Simulation summary

crystal; space group; case; measured; theory; remark; γ_surf [J m⁻²]
RuB2-type OsB2(100); -; 7.2 Å thick film; -; GGA-PBEsol; -; 2.90
Ti2GaSeS2(100); C2; 10.6 Å thick film; -; MACE-MPA-0 (machine-learned potential); -; -0.03
Al3NPSb(010); Cm; 3.6 Å thick film; -; r2SCAN+D3(BJ); doubtful: it includes the strain energy of another functional's geometry; 0.61
wurtzite CdS; P63mc; (11-20) surface, 6.3 Å film; -; GGA-PBE; -; 0.34
MnCu(11-20); R-3m; 5.1 Å thick film; -; GGA-PBE; not the ground state; 1.53
Na2CdPb(110); F-43m; 5.3 Å thick film; -; GGA-PBEsol; doubtful: it includes the strain energy of another functional's geometry; 0.32
Cd2ZnSSe2; I-4m2; (100) surface, 6.3 Å film; -; GGA-PBE; -; 0.33
B2 NiAl; Pm-3m; (110) surface, 6.1 Å film; -; GGA-PBEsol; -; 1.80
β-PbF2(111); -; 13.8 Å thick film; -; SevenNet-0 (machine-learned potential); -; 0.21
orthorhombic InS(001); -; 7.9 Å thick film; -; GGA-PBEsol; -; 0.37
Mn3S2Se(010); Immm; 7.3 Å thick film; -; DFT-LDA; -; 0.61
rock-salt MnO(110); -; 6.3 Å thick film; -; GGA-PBE; not the ground state; 1.11
Ca2AgGe(010); Amm2; 7.7 Å thick film; -; GGA-PBEsol; -; 0.80
Cd2HgSTe2(010); Imm2; 8.9 Å thick film; -; DFT-LDA; doubtful: it includes the strain energy of another functional's geometry; 0.32
SnO2; Pbca; (010) surface, 4.8 Å film; -; MACE-MPA-0 (machine-learned potential); -; 0.97
ordered Ge0.5Si0.5O2(110); C222_1; 15.2 Å thick film; -; RPBE; doubtful: it includes the strain energy of another functional's geometry; 0.91
ScAlGaN3(010); C2/c; 9.3 Å thick film; -; GGA-PBE; -; 1.69
zinc-blende TiC(110); -; 8.3 Å thick film; TiC (Fm-3m): mean surface energy = 1.19 J/m² (face); GGA-PBE; doubtful: it includes the strain energy of another functional's geometry; 1.94
ordered Ge0.5Sn0.5O2(001); P2_1/c; 5.1 Å thick film; -; revPBE; doubtful: it includes the strain energy of another functional's geometry; 1.04
In2Al5; R-3m; (11-20) surface, 7.7 Å film; -; GGA-PBE; -; 0.48
ordered MgS0.5Se0.5(11-20); R-3m; 3.8 Å thick film; -; GGA-PBEsol; -; 0.66
ordered CdS0.5Se0.5(11-20); R-3m; 6.0 Å thick film; -; optB86b-vdW; doubtful: it includes the strain energy of another functional's geometry; 0.84
ordered GaAs0.5Sb0.5(11-20); R3m; 4.2 Å thick film; -; GGA-PBEsol; -; 0.47
W2MoSi6(001); C222; 6.6 Å thick film; -; GGA-PBE; doubtful: it includes the strain energy of another functional's geometry; 2.06